First-principles data

## Ag2HgSiS2Te2 (space group Aem2)
PBEsol results
electron effective mass: 0.11 m_0

## LiScHf2O6 (space group R3)
vdW-DF results
electron effective mass: 1.88 m_0

## C14H12O8S4 (space group P-1), under uniaxial strain of +1% in the [001] direction, other dimensions fixed
rVV10 results
remark: doubtful
electron effective mass: 3.36 m_0

## AuCrS2 (space group P2/c)
HSE06 results
remark: not the ground state
electron effective mass: 0.31 m_0

## Mg2HgZnS4 (space group R3m)
PBEsol results
electron effective mass: 0.17 m_0

## C10H8I2N2Pt (space group C2/c), at 2 GPa
r2SCAN+D3(BJ)-ATM results
remark: doubtful
electron effective mass: 2.50 m_0

## YCuSn2S4 (space group P2/m)
PBEsol results
remark: doubtful: the gap is so narrow that the bands may be inverted
electron effective mass: 0.45 m_0

## K3TaSeTe3 (space group R3m), uniaxial strain ∥ [0001]: +1%
PBEsol results
electron effective mass: 0.93 m_0

## C8H8N2O2 (space group C2/c)
OFR2 results
electron effective mass: 2.39 m_0

## MnTiF6 (manganese hexafluorotitanate) (space group Fm-3m), -1% (111) biaxial strain
PBEsol results
remark: doubtful
electron effective mass: 2.49 m_0

## Y3Ta2N5O2 (space group I4/mmm)
r²SCAN results
electron effective mass: 0.17 m_0

## Ba4Ca2SnGeTe8 (space group C2/m)
r²SCAN results
electron effective mass: 0.42 m_0

## davemaoite (calcium metasilicate) (space group Pm-3m), uniaxial strain ∥ [001]: -1.5%
PBEsol+D3 results
electron effective mass: 0.52 m_0

## Ga2Se2Te (space group I41md)
PBEsol results
electron effective mass: 0.35 m_0

## NaBaHgBi (space group F-43m)
HSE06 results
remark: doubtful
electron effective mass: 0.43 m_0

## corundum-type Mg4Ta2O9 (space group P-3c1), at 3 gigapascals
PBEsol results
electron effective mass: 1.10 m_0